DFT results

Pt3Ni3Sn2 in P-4m2, #115 by GGA-PBEsol → formation enthalpy -0.33 eV atom⁻¹
CdGeTi2O6 in R3, #146 by GGA-PBEsol → theoretical energy gap 1.28 eV
SrZrNi4P4 in C2/m, at 3 GPa by GGA-PBEsol → density of states within about 0.2 eV of the Fermi energy 0.321 states/eV per atom
TiMoAlC in P-3m1, #164, pressure: 2 GPa by PET-OMat-S (machine-learned potential) → volume 13.5 Å3/atom
Cd2HgZnS4 in P3m1, #156 by Stillinger-Weber (force field) → lowest q = 0 optical phonon frequency ν_opt (minus sign if imaginary) 51.13 cm⁻¹
ordered GeS0.125Se0.875 in Pm, #6, under biaxial strain of -2.4% in the (001) plane by r2SCAN+rVV10 → theoretical energy gap 0.41 eV
Rb2AgBiCl6 in P4/mmm, at 8 GPa by GGA-PBE → relative change in volume ΔV/V0 -20.51 %
SnCSi6 in P-42m, +1.5% uniaxial strain along [001] by B3LYP (remark: doubtful: the k-points may have missed a band edge, or a crossing of bands) → theoretical energy gap 0.79 eV
Ga2NSb in P-4m2, #115 by GGA-PBEsol → volume 18.4 Å3/atom
LaYTaNbO8 in P2, #3, under biaxial strain of +1.5% in the (001) plane by GGA-PBEsol → d_max from La to its first coordination shell 2.623 Å, out-of-plane strain ε⊥ for the (001) orientation -1.126 %
Au3PS4 in Pmn21, on the lattice of Ag3PS4 by GGA-PBEsol → effective mass of electrons 0.45 mₑ
magnesium orthosilicate in I4/mmm, #139, pressure: 2.5 GPa by GGA-PBE → a 3.484 Å, cell parameter along the c axis 10.70 Å, mass density 3.599 g/cm3, average nearest-neighbour interatomic distance 1.816 Å, shortest Mg nearest-neighbour distance 1.952 Å, d_max from Mg to its first coordination shell 1.952 Å; vs lab value: Mg2SiO4 (olivine, Pnma) at ambient pressure: density = 3.2136 g/cm³ (298 K, X-ray diffraction)
CoF2 in P42/mnm by GGA-PBE → mass density 4.485 g/cm3, average nearest-neighbour interatomic distance 2.027 Å, a 4.729 Å, cell parameter along the c axis 3.209 Å, average of the 6 shortest interatomic distances from the Co site 2.060 Å; vs lab value: density = 4.46 g/cm³ (298 K), a = 4.71, c = 3.169 Å (tetragonal)
BaMn6Ni2Al3 in P6/mmm by GGA-PBE → magnetization M 0.00 Bohr magnetons per atom
W2SeTe3 in P-6m2, P3m1 order with 0% unlike pairs by GGA-PBE (remark: doubtful: it includes the strain energy of another functional's geometry) → energy per atom referenced to the P3m1-ordered phase with 7% unlike pairs 2.157 meV/atom
PbZrN2 in P3m1, #156 by HSEsol → theoretical energy gap 1.53 eV
ordered MoSe1.5Te0.5 in Imm2, #44, under biaxial strain of +3% in the (010) plane by MACE-MPA-0+D3(BJ) (machine-learned potential) → energy relative to the unstrained structure 18.56 meV/atom, half-trace of the in-plane stress tensor (compression negative) 4.327 GPa
Mn3Ge in P63/mmc, #194 by LDA (VWN) → largest local magnetic moment (spin contribution) 1.419 μ_B; vs lab value: ordered moment = 2 μB (hexagonal, for Mn, neutron diffraction)
rhenium hexachloride in R-3, #148 by r²SCAN → density of states within about 0.2 eV of the Fermi energy 0.511 states/eV per atom, spin polarization P close to the Fermi level 99.91 %, largest local magnetic moment (spin contribution) 0.927 μ_B
magnesium hafnate in P4mm, #99 by HSE06 → theoretical minimum direct band gap 4.011 eV
RuCo3Ni in R3m, #160, using the FeCo3Ni cell parameters by r2SCAN+rVV10 → density of states within about 0.2 eV of the Fermi energy 0.922 states/eV per atom, spin polarization P close to the Fermi level -28.80 %, largest local magnetic moment (spin contribution) 1.887 μ_B
Ni7Si4 in P-6m2, #187 by GGA-PBEsol → volume 11.1 Å3/atom
half-Heusler GdPtSb by GGA-PBEsol → magnetization M 2.33 Bohr magnetons per atom
Li2VNiS4 in C2/m by GGA-PBEsol → mass density 3.557 g/cm3, average nearest-neighbour interatomic distance 2.355 Å, a 12.90 Å, b lattice parameter 3.318 Å, cell parameter along the c axis 6.109 Å, β angle of the conventional unit cell 116.0 degrees